Computed values

Nb<sub>3</sub>MoN<sub>4</sub> (space group P-6m2, #187), neutral niobium vacancy (site 1 of 2), 32-atom cell, from the pure elements | PET-MAD-S 1.6 (machine-learned potential) | formation energy: 1.8 eV
Fe<sub>2</sub>Co<sub>3</sub> (space group I4/mmm, #139), neutral iron vacancy, 25-atom cell, Fe-rich | r²SCAN (remark: doubtful: it includes the strain energy of another functional's geometry) | formation energy: 2.5 eV
InGa<sub>6</sub>As<sub>6</sub>Sb (space group Cm, #8), neutral antisite arsenic on the gallium sublattice (site 6 of 6), 42-atom cell, from the pure elements | optPBE-vdW (remark: doubtful: it includes the strain energy of another functional's geometry) | formation energy: 1.9 eV
LaY<sub>4</sub> (space group R-3m, #166), neutral interstitial lanthanum, 35-atom cell, Y-rich | PBEsol | formation energy: 1.9 eV
Ba<sub>3</sub>YHf<sub>2</sub>O<sub>9</sub> (space group P-3m1, #164), neutral barium vacancy (site 1 of 2), 30-atom cell, from the pure elements | HSE06 (remark: doubtful: it includes the strain energy of another functional's geometry) | formation energy: 10.7 eV
AuCu<sub>14</sub>Al (space group Amm2, #38), neutral antisite gold on the copper sublattice (site 2 of 7), 48-atom cell, from the pure elements | AM05 (remark: doubtful: it includes the strain energy of another functional's geometry) | formation energy: 0.0 eV
W<sub>3</sub>VS<sub>7</sub>Te (space group P3m1, #156), neutral antisite tellurium on the sulfur sublattice (site 2 of 7), 36-atom cell, from the pure elements | r²SCAN+D3(BJ) | formation energy: 1.5 eV
Hf<sub>2</sub>NbC<sub>3</sub> (space group I4/mmm, #139), neutral antisite niobium on the hafnium sublattice, 30-atom cell, from the pure elements | r²SCAN | formation energy: 0.9 eV
Zr7TaC4N4 (space group Pm), neutral N vacancy (site 3 of 4), 32-atom cell, from the pure elements | MACE-MPA-0 (machine-learned potential) | formation energy: 2.5 eV
Sc<sub>2</sub>Br<sub>2</sub>Cl (space group C2/m, #12), neutral interstitial scandium, 30-atom cell, from the pure elements | r²SCAN+D3(BJ) | formation energy: 1.0 eV
Y<sub>3</sub>Pd<sub>12</sub>Ag (space group P4/mmm, #123), neutral antisite silver on the yttrium sublattice (site 2 of 2), 32-atom cell, from the pure elements | PBEsol | formation energy: 3.4 eV
Sc6Sb3AsSe2 (space group C2/m), neutral Se-on-Sc antisite (site 1 of 2), 36-atom cell, from the pure elements | LDA (remark: doubtful: it includes the strain energy of another functional's geometry) | formation energy: 3.2 eV